Simulation summary

With evGW0@PBEsol, we obtain for a sheet of As2Se3 [P-3m1] (1 layer) a calculated direct band gap of 1.562 eV. Experiment gives bulk As2Se3 (phase not stated) a smallest direct gap of 2.2 eV (single crystal, optical absorption and photoconduction).

Calculations on ordered Hf0.5Zr1.5N [#38] with DFT-HSE06 yield a calculated band gap E_g of 0.00 eV.

Calculations on NbTaIn2N4 [#187] with WC yield a density of states within about 0.4 eV of the Fermi energy of 0.089 states/eV per atom.

Calculations on Zn3Mg3SeO5 [#155] with PBEsol+D3 yield a calculated band gap E_g of 0.90 eV.